Within HSE, In₄NAs₂Sb (R3m, #160) (-3% axial strain in the [0001] direction) is found to have a density of states within about 0.2 eV of the Fermi energy of 0.086 states/eV per atom.
HfAgZn6 (P4/mmm) was studied in PET-MAD-S 1.6 (machine-learned potential), where its shear modulus (VRH average) equals 37.94 GPa, its Young's modulus (Voigt–Reuss–Hill average) equals 100.5 GPa, its single-crystal elastic constant C11 equals 150.4 GPa, its single-crystal elastic constant C12 equals 56.80 GPa, its single-crystal elastic constant C13 equals 83.10 GPa and its single-crystal elastic constant C33 equals 113.8 GPa.
Pd₂SnSeS₂ (C2/m, #12) was studied in HSE (remark: doubtful: it relaxed to a cell whose proportions differ from the given one's by over 8%), where its computed band-gap energy equals 0.89 eV.
Experimentally, YVO4 (I41/amd) has a = 7.123, c = 6.292 Å (zircon type) and a density of 4.25 g/cm³ (zircon, calculated from X-ray cell). Within r²SCAN, YVO4 (I41/amd) is found to have a lattice constant a of 7.130 Å, a c lattice constant of 6.296 Å, a D_calc of 4.230 g/cm3 and a mean NN distance of 1.809 Å.
C₇H₆FN₃O₄S₂ (P1, #1) (+2.4% equibiaxial strain in (001), other strain components zero) was studied in B1WC, where its computed lowest direct bandgap equals 4.769 eV.
RbTe (P-62m, #189) (external pressure of 0.5 GPa) was studied in LC-ωPBE, where its computed lowest direct bandgap equals 6.660 eV.
CdCu₂GeTe₄ (I-4, #82) was studied in MS-B86bl (remark: doubtful: it includes the strain energy of another functional's geometry), where its enthalpy of formation equals -0.16 eV per atom.
Within TM, C₃₀H₃₆Br₂N₂S₄ (P-1, #2) is found to have a computed band-gap energy of 0.52 eV.
ordered In₀.₈Al₀.₂P₀.₆Sb₀.₄ (I-4m2, #119) was studied in GGA-PBEsol, where its shear modulus (VRH average) equals 28.28 GPa, its Young's modulus (Voigt–Reuss–Hill average) equals 72.98 GPa, its single-crystal elastic constant C11 equals 103.3 GPa, its single-crystal elastic constant C12 equals 26.14 GPa and its single-crystal elastic constant C13 equals 45.30 GPa.
Within GGA-PBEsol, RuTaTi₂ (Ama2, #40) is found to have a volume per atom of 15.7 Å^3/atom.
Within r²SCAN, Y2Ru3RhB4C2 (C222) (on the lattice of Y2Co3RhB4C2) (remark: doubtful: the average over energy may be far from the value at the Fermi level itself, and can even change the other way) is found to have a density of states within about 0.4 eV of the Fermi energy of 0.584 states/eV per atom.
Al₄AuCuY₆ (I4/mmm, #139) (at the lattice parameters of Sc₆CuAuAl₄) was studied in r²SCAN, where its single-crystal elastic constant C33 equals 162.6 GPa, its single-crystal elastic constant C44 equals 93.19 GPa, its Poisson's ratio (Hill) equals 0.338, its polycrystalline P-wave velocity equals 5.648 km s⁻¹, its aggregate shear-wave velocity VS equals 2.793 km s⁻¹ and its elastic-constant Debye temperature TD equals 350.1 K.
Within PBEsol+U, ordered Mg₀.₅Zn₀.₅VO₃ (Amm2, #38) (magnetic configuration: parallel) is found to have a magnetic moment per atom of 0.20 Bohr magnetons per atom.
beta-oxygen (O) was studied in HSE06+D3(BJ), where its harmonic average of the effective mass of holes over crystal directions equals 4.569 mₑ and its largest single-site spin moment (m_max) equals 0.830 μB.
Zn₃CoLa (Pm-3m, #221) was studied in WC, where its magnetic moment per atom equals 0.00 Bohr magnetons per atom.
Hg₂PbSeTe₂ (P3m1, #156) was studied in SevenNet-0 (machine-learned potential) (remark: without LO-TO splitting), where its highest Γ-point phonon frequency equals 137 cm^-1.
Within HLE17, MnRb₃H₆ (Fm-3m, #225) is found to have a computed band-gap energy of 0.00 eV.
monoclinic BiSrO₃ was studied in HSE, where its computed band-gap energy equals 1.22 eV.
C4H3Cl2NS (P21/c) (at 1.5 GPa) was studied in TASK, where its electron effective mass equals 2.13 mₑ.
Within GGA-PBEsol, Ni₇Ge (P-6m2, #187) is found to have a lattice constant a of 4.939 Å, a c lattice constant of 4.044 Å, a D_calc of 9.399 g/cm3 and a mean NN distance of 2.449 Å.
Within TM, Sr₂SiO₄ (I4/mmm, #139) is found to have a computed lowest direct bandgap of 4.469 eV.
Within HSE, BSe (P6₃/mmc, #194) (remark: doubtful: it includes the strain energy of another functional's geometry) is found to have an enthalpy of formation of 1.13 eV per atom.
Within LAK, CsKGe2As2 (P3m1) is found to have a computed band-gap energy of 0.41 eV.
C7H5IO2 (P21) (at 3 GPa) was studied in rMGGAC, where its computed lowest direct bandgap equals 2.228 eV.